Simulation summary

Ge-Ge bond cleavage by HF in the germanium cluster model Ge(GeH₃)₂(OH)-GeH₃ in water, 1 M etchant, +3 explicit H2O, direct reaction, no adduct formed by PBE0-D3(BJ)/SMD//B3LYP-D4 (remark: this method missed its lab check; in ωB97M-V/SMD it lies below a neighboring minimum, so is no barrier from that side) -> Gibbs energy of the second transition state relative to the separated reactants (H transfer, 25 °C) 125.3 kJ/mol
the aqueous cleavage of the Si-Ge bond of Si(GeH3)(OH)2-GeH3 (a cluster model of SiGe) by water (helped by HF), 3 further explicit waters, etchant at 1 mol/L, direct path with no adduct by ωB97M-V/C-PCM//B3LYP-D4 (remark: this method missed its lab check; in ωB97M-V/SMD it lies below a neighboring minimum, so is no barrier from that side) -> Gibbs energy of the second transition state relative to the separated reactants (2 H transfers, 25 °C) 73.5 kJ/mol
the aqueous cleavage of the Ti-O bond of Ti(OH)3-OTi(OH)3 (a cluster model of TiO2) by H2SO4, 3 further explicit waters, etchant at 1 mol/L, its parts already together, a path on which the metal first binds the new group by LC-ωPBE-D3(BJ)/SMD//B3LYP-D4 (remark: this method missed its lab check; in ωB97M-V/SMD it lies below a neighboring minimum, so is no barrier from that side; includes the metal's uptake of water; the metal may hold too few waters; forms with a further bridge, which can be much lower, were left out) -> Gibbs energy of the second transition state relative to the separated reactants (Ti-O breaks, 25 °C) -21.0 kJ/mol
SiH₂(GeH₃)-GeH₃ + HF₂⁻ + NH₄⁺ reaction (aqueous, Si-Ge cleavage, SiGe cluster model), associative reaction path, 1 M etchant as a preformed complex, 3 added explicit waters by r2SCAN-D4/SMD//B3LYP-D4 (remark: this method missed its lab check; no saddle was found, so a constrained structure stands in for it; in ωB97M-V/SMD it lies below a neighboring minimum, so is no barrier from that side) -> Gibbs energy of the second transition state relative to the separated reactants (Si-Ge breaks, 25 °C) 84.3 kJ/mol
In(OH)₂(H₂O)–PH₂ + H2O (aqueous In–P cleavage, InP cluster model), 1 further explicit water, in pure water, hydrolysis by DLPNO-CCSD(T)/CBS//B3LYP-D4 plus ωB97M-V/SMD solvation (remark: this method missed its lab check; in ωB97M-V/SMD it lies below a neighboring minimum, so is no barrier from that side; includes the metal's uptake of water; the metal may hold too few waters) -> Gibbs energy of the second transition state relative to the separated reactants (In-P breaks, 25 °C) 50.3 kJ/mol
aqueous oxidation of the Si-C bond of Si(OH)3-CH2SiH3 (a cluster model of SiC or SiCO) by HO2⁻, stepwise oxidation mechanism, 3 additional explicit waters, etchant concentration 1 mol/L by ωB97M-V/C-PCM//B3LYP-D4 (remark: this method missed its lab check; probably too high, as this functional overestimates saddles with a long O-O bond) -> Gibbs energy of the second transition state relative to the separated reactants (C-O forms, Si-C breaks, O-O breaks and H transfer, 25 °C) 102.8 kJ/mol
the aqueous oxidation of the Ge-Si bond of GeH(SiH3)2-SiH3 (a cluster model of SiGe) by HO2⁻, 3 further explicit waters, etchant at 1 mol/L, multistep oxidation by LC-ωPBE-D3(BJ)/SMD//B3LYP-D4 (remark: this method missed its lab check; no saddle was found, so a constrained structure stands in for it) -> Gibbs energy of the second transition state relative to the separated reactants (Ge-Si breaks, 25 °C) 41.2 kJ/mol
the aqueous cleavage of the Si-N bond of Si(OH)3-NH2 (a cluster model of silicon nitride) by water, 6 further explicit waters, in pure water, associative path by ωB97M-V/C-PCM//B3LYP-D4 (remark: this method missed its lab check; in ωB97M-V/SMD it lies below a neighboring minimum, so is no barrier from that side) -> Gibbs energy of the second transition state relative to the separated reactants (H transfer, 25 °C) 47.9 kJ/mol, Gibbs energy of the third transition state relative to the separated reactants (2 H transfers, 25 °C) 48.2 kJ/mol
silicon–chlorine bond cleavage by NH₃ in aqueous media on a halogen-etched silicon surface modeled as a Si(SiH₃)₃–Cl cluster, 3 additional explicit H₂O, etchant at 1 mol L⁻¹, associative reaction path by PBE0-D3(BJ)/SMD//B3LYP-D4 (remark: this method missed its lab check; no saddle was found, so a constrained structure stands in for it) -> Gibbs energy of the second transition state relative to the separated reactants (Si-Cl breaks, 25 °C) 49.0 kJ/mol
the aqueous cleavage of the Sc-N bond of Sc(OH)2(H2O)-NHSc(OH)2(H2O) (a cluster model of ScN) by HF with H3O⁺, 3 further explicit waters, etchant at 1 mol/L, its parts already together, a path on which the metal first binds the new group by LC-ωPBE-D3(BJ)/SMD//B3LYP-D4 (remark: this method missed its lab check; no saddle was found, so a constrained structure stands in for it; includes the metal's uptake of water; the metal may hold too few waters; forms with a further bridge, which can be much lower, were left out) -> Gibbs energy of the second transition state relative to the separated reactants (Sc-N breaks, 25 °C) -107.1 kJ/mol
Si–Ge bond cleavage in SiH₂(GeH₃)-GeH₃ (a cluster model of SiGe) by H₃PO₄ in aqueous solution, 1 M etchant, +3 explicit H2O, direct reaction, no adduct formed by ωB97M-V/C-PCM//B3LYP-D4 (remark: this method missed its lab check; in ωB97M-V/SMD it lies below a neighboring minimum, so is no barrier from that side) -> Gibbs energy of the second transition state relative to the separated reactants (H transfer, 25 °C) 109.5 kJ/mol
the aqueous cleavage of the Si-N bond of Si(NH2)3-NHSiH3 (a cluster model of silicon nitride) by H2SO4, 3 further explicit waters, etchant at 1 mol/L, its parts already together, associative path by PBE0-D3(BJ)/SMD//B3LYP-D4 (remark: this method missed its lab check; in ωB97M-V/SMD it lies below a neighboring minimum, so is no barrier from that side) -> Gibbs energy of the second transition state relative to the separated reactants (H transfer, 25 °C) -58.8 kJ/mol, Gibbs energy of the fifth transition state relative to the separated reactants (H transfer, 25 °C) -87.0 kJ/mol, Gibbs energy of the sixth transition state relative to the separated reactants (H transfer, 25 °C) -82.3 kJ/mol